Simulation summary

Sc4FeCo3 (I4/mmm), (100) surface, 10.8 Å film / r²SCAN+rVV10 (remark: doubtful: it includes the strain energy of another functional's geometry) / surface energy: 1.7 J/m²
Pt2Cu4Al9 (R3), neutral Al vacancy (site 4 of 5), 30-atom cell / PBEsol / density of states within about 0.4 eV of the Fermi level: 0.211 states/eV per atom
FeNi<sub>2</sub>GeO<sub>6</sub> (R3, #146), neutral germanium self-interstitial, vs. pure elements, 40 atoms/cell / r2SCAN (remark: doubtful) / formation energy: -1.9 eV
Ge<sub>7</sub>C<sub>5</sub> (Cm, #8) / PBEsol (remark: doubtful) / density of states within about 0.4 eV of the Fermi level: 0.145 states/eV per atom
Y<sub>2</sub>PtSi<sub>3</sub> (P6/mmm, #191), platinum-site nickel, 1/4 substitution / HSE06 / density of states within about 0.4 eV of the Fermi level: 0.284 states/eV per atom
Ga5Al3As6Sb2 (Pm), Se substituting for Sb (next to 1 Al and 3 Ga), 1 in 4 / HSE06 / computed widest gap near the Fermi level: 1.134 eV / computed gap between filled and empty levels: 0.000 eV
chalcopyrite silver selenogallate (I-42d, #122), silver-site copper, 1/10 substitution / r2SCAN / substitution energy: 0.0 eV
Zr2Sn2PtS10 (P-3m1) / r²SCAN+D3(BJ) / lattice constant a: 3.636 Å / lattice constant c: 28.74 Å
TaNb2VN4 (P3m1), (11-20) surface, 5.8 Å film / optPBE-vdW (remark: doubtful) / work function: 4.3 eV
ZrPt<sub>4</sub>S<sub>5</sub>Se<sub>5</sub> (Cm, #8), atomically thin sheet, 1 ML / HSE06+D3(BJ) (remark: doubtful: it includes the strain energy of another functional's geometry) / formation energy: -0.6 eV per atom
La<sub>2</sub>AgP<sub>2</sub>O (C2/m, #12) / HISS+SOC / computed band gap: 0.8 eV
CaHSBr (P63mc) / r²SCAN+SOC (remark: doubtful: it includes the strain energy of another functional's geometry) / formation energy: -1.6 eV per atom
LaRh2B2N (I4/mmm), (100) surface, 5.8 Å film / r²SCAN+rVV10 / work function: 3.9 eV
ordered Ir<sub>3</sub>Te<sub>0.5</sub>S<sub>1.5</sub> (R3, #146) / OFR2 (remark: doubtful: it includes the strain energy of another functional's geometry) / energy of mixing from Ir3Te2 and Ir3S2 in the R32 structure: 25.61 meV/atom
Ti<sub>3</sub>Fe<sub>3</sub>AsP<sub>2</sub> (P-62m, #189) / HSE06 (remark: doubtful: it includes the strain energy of another functional's geometry) / formation energy: -0.6 eV per atom
Ba<sub>3</sub>CoTa<sub>2</sub>O<sub>9</sub> (barium cobalt tantalate) (P-3m1, #164), neutral barium-site vacancy (site 1 of 2), 30 atoms per supercell / PBEsol / mean outward shift of the defect site's first shell of neighbours: 0.030 Å / largest shift of a host atom: 0.190 Å
Ta<sub>2</sub>Mo<sub>3</sub>S<sub>5</sub>Se<sub>5</sub> (P1, #1), molybdenum-site antimony (next to 4 S and 2 Se), 1/6 substitution / vdW-DF2 / density of states within about 0.4 eV of the Fermi level: 0.396 states/eV per atom
Mg4AgAu5InHg (P2/m) / r2SCAN / computed band gap: 0.0 eV
Ti3Ru2 (P4/mmm) / r2SCAN / volume: 15 Å³ per atom
HfPtPd<sub>2</sub> (001) (Cmcm, #63), 4.6 Å slab / HSE12s (remark: doubtful: it includes the strain energy of another functional's geometry) / surface energy: 1.7 J/m²
Sc<sub>7</sub>Te (Cmcm, #63), tellurium-site bromine, 1/4 substitution / GAM / density of states within about 0.4 eV of the Fermi level: 1.293 states/eV per atom
Hf<sub>2</sub>ZrC<sub>2</sub>N (P-3m1, #164), neutral nitrogen-on-carbon antisite, vs. pure elements, 24 atoms/cell / PBEsol / formation energy: -2.0 eV
Sc<sub>3</sub>AsS<sub>2</sub> (C2/m, #12) / PBEsol / density of states within about 0.4 eV of the Fermi level: 0.428 states/eV per atom / shear modulus (Hill average): 61.50 GPa / Young's modulus (Hill average): 153.7 GPa / Poisson's ratio (Hill average): 0.250 / longitudinal speed of sound in a polycrystal: 6.614 km/s / transverse speed of sound in a polycrystal: 3.819 km/s
W<sub>2</sub>HfTiSi<sub>2</sub>Ge<sub>6</sub> (C2, #5) / PBEsol / volume: 15 Å³ per atom